1. rhombohedral Sb2S2Te (space group R3m, No. 160), sheet, 1 monolayer: r2SCAN meta-GGA (remark: doubtful: it includes the strain energy of another functional's geometry) energy of formation -0.18 eV per atom
2. monoclinic Ag2SnSbTe4 (space group P2/m, No. 10), neutral antisite tellurium on the antimony sublattice, 32-atom host supercell, chemical potentials taken from the elemental phases: r²SCAN+SOC (remark: doubtful: it includes the strain energy of another functional's geometry) defect formation energy 0.55 eV
3. rhombohedral Nb2Mo2O11 (space group R-3m, No. 166), sheet, 1 monolayer: mTASK (remark: doubtful) hole mass (harmonic mean over directions) 1.563 m_e
4. tetragonal MgGa2Al2 (space group I4/mmm, No. 139), (1 0 0) facet, film 8.2 angstroms in thickness: r²SCAN+SOC work function 4.39 eV